| compound | space group | functional | magnetization M [μB/atom] |
|---|---|---|---|
| silver magnesium indium selenide (AgMg2InSe4) | Cm, #8 | r2SCAN+rVV10 | 0.0 |
| magnesium zinc selenide (MgZn2Se3) | Imm2, #44 | r2SCAN+rVV10 | 0.0 |
| titanium zinc boride (Ti2ZnB2) | P-6m2, #187 | r²SCAN | 0.0 |
| Al2Ge4O11 | P-1, #2 | r2SCAN+rVV10 | 0.0 |